Simulation summary

| Compound | Case | Method | Remark | Vertical defect-to-conduction-band transition energy, initial charge -3 [eV] |
|---|---|---|---|---|
| m-HfO2 | H in an interstitial position neighboring W incorporated on the Hf sublattice, net magnetization 1 μB (q = -2), 0 μB (q = -3) | HISS | such values missed their lab check | 1.55 |